Computed values

Compound, System, Method, Remark, Result
bare Cu(111), "reaction [C5HF6O2]* + HfCl4 → Cl* + [C5HF6O2]HfCl3* at a full inhibitor layer of hexafluoroacetylacetone (enol) (bound by Hhfac → C5HO2F6* + ½ H2; 2.7 per nm²), 1.48 nm² cell", r2SCAN+rVV10, -, reacting Hf-O distance at the transition state 1.97 Å; reacting Hf-Cl distance at the transition state 3.39 Å; reacting Cl-Cu distance at the transition state 2.40 Å
clean (100)-oriented TiN surface, "reaction [C5H7O2]* + HfCl4 → Cl* + [C5H7O2]HfCl3* at a full inhibitor layer of acetylacetone (enol) (bound by Hacac → C5H7O2* + ½ H2; 3.4 per nm²), 1.78 nm² supercell", r2SCAN+rVV10, an unconfirmed saddle, reacting Hf-O distance at the transition state 2.77 Å; reacting Cl-Ti distance at the transition state 2.58 Å; reacting Hf-Cl distance at the transition state 2.58 Å
"methylated a-SiO2 representing SiOCH, with surface densities of 2.8 nm⁻² for Si-CH3 and 1.4 nm⁻² for OH", "reaction [C2H3O2]* + Hf(NMe2)4 → NMe2* + [C2H3O2]Hf(NMe2)3 (Hf(NMe2)4 = tetrakis(dimethylamido)hafnium) at a full inhibitor layer of acetic acid (bound by AcOH + OH* → C2H3O2* + H2O; 0.7 per nm²), 1.45 nm² supercell", r2SCAN+rVV10, an unconfirmed saddle; one patch of a glass that a learned potential made; the slab may have a lower form, reacting Hf-O distance at the transition state 2.74 Å; reacting N-Si distance at the transition state 2.51 Å; reacting Hf-N distance at the transition state 2.15 Å; reacting O-Si distance at the transition state 1.73 Å
amorphous HfO2 with 6.7×10¹⁴ OH/cm², "reaction HfCl4 → HfCl3* + Cl* at a full inhibitor layer of butylamine (bound by BuNH2 + OH* → C4H10N* + H2O; 4.2 per nm²), less one molecule per cell,, 1.19 nm² supercell", r2SCAN+rVV10, an unconfirmed saddle; one patch of a glass that a learned potential made, reacting Hf-O distance at the transition state 2.74 Å; reacting Cl-Hf distance at the transition state (shorter of two) 2.60 Å; reacting Cl-Hf distance at the transition state (longer of two) 2.97 Å